ordered InAs₀.₂₅Sb₀.₇₅ (space group I4̄2m) was studied in OFR2, where its enthalpy of formation equals -0.21 eV/atom.

The (001) surface of CaMgAuAl (space group C2/m) (7.6 Å film) was studied in DFT (r2SCAN), where its D(E) averaged from about 0.2 eV below to about 0.2 eV above EF equals 0.432 states/eV per atom.

Within r2SCAN+rVV10, the neutral Se vacancy (site 7 of 8) in ordered NbW₀.₅Mo₀.₅Se₄ (space group P3m1) (36-atom supercell, elemental reference states) is found to have a ΔEf of 2.58 eV.

Within PBEsol+DMFT, Fe incorporated on the Co sublattice in MgTl₂CoF₆ (space group Fm3̄m) (substituted fraction x = 1/4) is found to have a largest screened d-shell local moment in the paramagnetic phase of 3.909 Bohr magnetons and a largest instantaneous d-shell magnetic moment of 3.920 Bohr magnetons.